Simulation summary

DFT-r2SCAN predicts that B migration by the interstitial mechanism in Ta4N5 (I4/m) (at the highest saddle for diffusion along [001], B next to 1 N, host N displaced off the lattice sites) has a minimum B-N distance of 1.27 Å, a distance from B to the nearest ideal N lattice site (vacant) of 0.62 Å and a B jump distance of 1.28 Å.